{"compound": "pyrite-type stannic oxide", "space_group": "Pa-3", "system": "Si atom occupying an O lattice site, doped with 6.25% silicon", "method": "HSE12s", "calculated widest DOS gap near the Fermi level EF [eV]": 1.591, "calculated gap between the highest occupied and lowest unoccupied levels [eV]": 1.262, "measured": "undoped SnO2 (P42/mnm): band gap = 3.6 eV (0 K)"}
{"compound": "V2Mo5", "space_group": "C2/m", "system": "(001)-oriented surface, film thickness 13.6 Å", "method": "r2SCAN", "calculated band gap [eV]": 0.00}
{"compound": "MgBeSnPbP4", "space_group": "I-4", "method": "LDA", "remark": "doubtful: it includes the strain energy of another functional's geometry", "heat of formation [eV per atom]": -0.15}
{"compound": "ScCu4Al", "space_group": "F-43m", "system": "neutral antisite Sc on the Cu sublattice, 24-atom simulation cell", "method": "MS-PBEl", "density of states within about 0.4 eV of the Fermi energy [states/eV per atom]": 0.385}
{"compound": "Zr3S2Se3Te", "space_group": "Cm", "method": "MS-B86bl", "remark": "doubtful: it includes the strain energy of another functional's geometry", "heat of formation [eV per atom]": -1.33}
{"compound": "Ba4MnTaO8", "space_group": "Cmmm", "system": "neutral O vacancy defect (next to 1 Mn and 1 Ta), 28-atom simulation cell", "method": "r2SCAN", "mean outward NN displacement Δr around the defect [Å]": 0.007, "displacement d_max of the most displaced host atom [Å]": 0.173}
{"compound": "Zn6Sb3AsO12", "space_group": "Pc", "method": "PBEsol", "bulk modulus [GPa]": 19}
{"compound": "Rh5Sn", "space_group": "Cmmm", "system": "neutral Sn vacancy defect, 36-atom simulation cell", "method": "r2SCAN", "mean outward NN displacement Δr around the defect [Å]": -0.072, "displacement d_max of the most displaced host atom [Å]": 0.126}
{"compound": "CaPdNiAl5", "space_group": "Imm2", "system": "(100)-oriented surface, film thickness 9.8 Å", "method": "r2SCAN", "average nearest-neighbor distance [Å]": 2.481, "vertical distance between the film's topmost and bottommost nuclei [Å]": 7.860, "minimum atomic pair distance r_min [Å]": 2.293}
{"compound": "ScRuCoP2", "space_group": "I-4m2", "system": "(100)-oriented surface, film thickness 3.8 Å", "method": "HSE06", "electron work function [eV]": 4.24}
{"compound": "CuInTe2", "space_group": "I-42d", "system": "Sr substituting for In, 1 in 8", "method": "r2SCAN", "remark": "doubtful", "ΔE_sub [eV]": -1.33}
{"compound": "Sc6AsS5", "space_group": "C2/m", "method": "SevenNet-0 (machine-learned potential)", "G_VRH [GPa]": 30.00, "isotropic Young's modulus in the Voigt–Reuss–Hill (VRH) scheme [GPa]": 80.10, "Poisson's ratio (Hill)": 0.335, "polycrystalline longitudinal elastic wave velocity vl [km/s]": 5.632, "speed of sound (shear waves, polycrystal) [km/s]": 2.805, "Debye temperature from elastic constants [K]": 355.4}